Calculated properties

Within r2SCAN meta-GGA, hexagonal Al3Y3AgCuZn in P-6, hexagonal is found to have a density of states within about 0.2 eV of the Fermi level of 0.481 states/eV per atom.
Within r2SCAN meta-GGA, Zn3ScInSe6 in R3 is found to have a formation energy of -0.97 eV per atom.